At the MACE-MPA-0 (machine-learned potential) level, Ti₆In₂O (P-3m1, trigonal) shows a wavenumber of the lowest-lying optical phonon at the Brillouin zone centre (negative if imaginary) of 90.16 cm-1. According to Stillinger-Weber (force field), CdHg₄Se₃Te₂ (Imm2, orthorhombic) has a wavenumber of the lowest-lying optical phonon at the Brillouin zone centre (negative if imaginary) of 33.85 cm-1. At the PBEsol level, Y2ZrCo2 (Immm) shows a wavenumber of the lowest-lying optical phonon at the Brillouin zone centre (negative if imaginary) of 111.4 cm-1. According to PBEsol, Sr₂PdIn₂Sn₄ (I4/mmm, tetragonal) has a wavenumber of the lowest-lying optical phonon at the Brillouin zone centre (negative if imaginary) of 40.62 cm-1. At the rVV10 level, MnNi₂S₆ (C2/m, monoclinic) shows a wavenumber of the lowest-lying optical phonon at the Brillouin zone centre (negative if imaginary) of 89.71 cm-1. At the PBEsol level, Ni₅CuAl₄ (P4/mmm, tetragonal) shows a wavenumber of the lowest-lying optical phonon at the Brillouin zone centre (negative if imaginary) of 96.68 cm-1. According to PBEsol, AuAg2SiSe4 (I-42m) has a wavenumber of the lowest-lying optical phonon at the Brillouin zone centre (negative if imaginary) of 23.69 cm-1. At the PET-MAD-S 1.6 (machine-learned potential) level, V₁₁Ru (Immm, orthorhombic) shows a wavenumber of the lowest-lying optical phonon at the Brillouin zone centre (negative if imaginary) of 157.1 cm-1. At the PBEsol level, Hf₄TaN₄ (I4/m, tetragonal) shows a wavenumber of the lowest-lying optical phonon at the Brillouin zone centre (negative if imaginary) of 129.4 cm-1. At the PBEsol level, MgPb2Sn2S5 (R3m) shows a wavenumber of the lowest-lying optical phonon at the Brillouin zone centre (negative if imaginary) of 36.56 cm-1. At the rVV10 level, LaH₂I (R-3m, rhombohedral) shows a wavenumber of the lowest-lying optical phonon at the Brillouin zone centre (negative if imaginary) of 36.60 cm-1. At the PET-MAD-S 1.6 (machine-learned potential) level, BaZn₂Al₅ (Immm, orthorhombic) shows a wavenumber of the lowest-lying optical phonon at the Brillouin zone centre (negative if imaginary) of 79.74 cm-1.